First-principles data

monoclinic SrAgCrSe3 in P2_1/m by r2SCAN meta-GGA → modulus of rigidity 23.4 GPa, Young's modulus 61.3 GPa, Poisson's coefficient ν 0.31, volumetric mass density 5.90 g/cc, bulk modulus B 52.7 GPa, elastic anisotropy index Aᵁ 2.0
tetragonal Ba4Zn3In in I4/mmm by r2SCAN meta-GGA → modulus of rigidity 15.5 GPa, Young's modulus 38.1 GPa, Poisson's coefficient ν 0.23, volumetric mass density 5.05 g/cc, bulk modulus B 23.1 GPa, elastic anisotropy index Aᵁ 0.22